Calculated properties

| crystal | space group | system | theory | remark | result |
|---|---|---|---|---|---|
| amorphous multicomponent oxide with In, Ga and Zn cations in a mole ratio of 1:2:1 | - | Zn atom (bonded to 4 O; 2.42 Å from the defect) at interstitial H (charge +1; as a hydroxyl; nearest metals Zn at 2.4 Å, Zn at 2.5 Å, Zn at 2.7 Å, Ga at 3.1 Å and Ga at 3.1 Å) | r2SCAN | such values missed their lab check; a learned potential made the glass | C_Q(⁶⁷Zn) -24.1 MHz; electric field gradient asymmetry parameter 0.46 |
| triclinic NbI$_5$ | P$\bar{1}$ | - | RPBE//rev-vdW-DF2 | not checked against measurements; has imaginary modes | harmonic-phonon reaction free energy for formation from solid Nb and I2 gas (200 °C, 1 bar) -0.102 eV/atom; harmonic-phonon reaction free energy for formation from solid Nb and I2 gas (300 °C, 1 bar) -0.039 eV/atom; harmonic-phonon reaction free energy for formation from solid Nb and I2 gas (400 °C, 1 bar) 0.023 eV/atom |
| HfO$_2$:Al (6.25 cat%) in the monoclinic P21/c phase with compensating V_O on 1.56% of sites | - | clamped to the polar phase's (111) plane at +3% biaxial strain, in its own lowest orientation, one quasi-random Hf30Al2O63 cell | LDA | not checked against measurements | shortest pseudocubic lattice parameter 4.906 angstrom; intermediate pseudocubic lattice constant 5.067 angstrom; long-axis lattice parameter of the pseudocubic cell 5.243 angstrom |
| P63mc phase of GaN incorporating 2.7×10²¹ Si atoms per cm³ in place of 6.25% of its Ga atoms | - | periodic array of neutral dopants, at the undoped r2SCAN lattice, no spin-orbit coupling | r2SCAN | not checked against measurements | free-electron density normalized to the dopant density (n/N$_{dop}$) 1 |